When Rb2N2O3Se2S (Pm) is calculated with HSE06@PBE, the calculated minimum direct energy gap is 2.124 eV.